Simulation summary

Calculations on Al₆Co₆Ti (space group Immm, No. 71) (biaxially strained by +2% in the (001) plane) with SevenNet-l3i5 (machine-learned potential) yield a mean atomic volume of 13 A^3/atom. Calculations on F₆MgPt (space group P-31c, No. 163) with GGA-PBEsol yield a mean atomic volume of 12 A^3/atom. With r²SCAN, we obtain for Fe3GaCd2 (space group P4/mmm) a formation energy from the elements of 0.2 eV atom⁻¹. With WC, we obtain for CrNaSe₂ (space group P-3m1, No. 164) (under 4.5 GPa) a maximum site-projected spin moment of 2.738 Bohr magnetons, a magnetocrystalline anisotropy energy (MAE, easy axis positive) of 0.004 meV per atom, a magnetocrystalline anisotropy energy per unit volume (positive values favor an easy axis) of 0.030 MJ/m³ and an orbital magnetic moment of the most magnetic element of 0.003 Bohr magnetons. In experiments on CrNaSe2 (R-3m) at ambient pressure, the ordered moment is 2.36 μB (for Cr, powder neutron diffraction). Calculations on C₅FeO₅ (space group C2/c, No. 15) (under 2 GPa) with HSE06+D3 (remark: doubtful) yield a hole conductivity effective mass (directional harmonic mean) of 5.294 m₀. With PBEsol+DMFT, we obtain for Cd₂FeSeTe₂ (space group C2/m, No. 12) (lattice fixed to that of FeGe₂SeTe₂) (remark: doubtful: the cell's symmetry or starting geometry may have kept it from a lower structure) a maximum PM-phase persistent d-shell moment of 2.646 Bohr magnetons and a largest equal-time local magnetic moment of any d shell of 2.794 Bohr magnetons. With LDA, we obtain for C8H26Al2N4 (space group P-1) (at 1.5 GPa) (remark: doubtful) a hole conductivity effective mass (directional harmonic mean) of 2.961 m₀. With revTPSS, we obtain for TiCoCuNi (space group F-43m) (on the lattice of TiCoCuAl) a DOS near EF (about ±0.2 eV) of 1.093 states/eV per atom, a Fermi velocity averaged over the Fermi surface of 2.488 10⁵ m/s, a spin polarization near the Fermi level of -15.41 % and a maximum site-projected spin moment of 1.301 Bohr magnetons.